Computed values

LAK on r²SCAN geometries gives an In atom (bonded to 7 O at 2.12 to 2.37 Å) in In-Ga-O in the amorphous phase (In:Ga at. ratio 3:1) (quenched sample no. 5, free of defects) (remark: such values missed their lab check, which had only other elements; a learned potential made the glass) a ¹¹⁵In C_Q of 189 MHz.

r²SCAN molecular dynamics gives one impact of a neutral 25 eV Ar atom on α-cristobalite SiO2(101) at a coverage of 4.9 F/nm² (normally incident, aimed 0.67 Å from F at height 0.9 Å and 1.21 Å from Si at depth 0.6 Å, substrate temperature 0 K, depths relative to the highest substrate atom, negative above it) (remark: one trajectory, not a mean) a net potential-energy increase ΔEp after 54.7 fs of 11.12 eV, a net potential-energy increase ΔEp after 102.6 fs of 14.29 eV, a net potential-energy increase ΔEp after 122.7 fs of 13.24 eV, a net potential-energy increase ΔEp after 141.4 fs of 12.77 eV, a net potential-energy increase ΔEp after 177.4 fs of 11.10 eV and a net potential-energy increase ΔEp after 219.4 fs of 11.14 eV.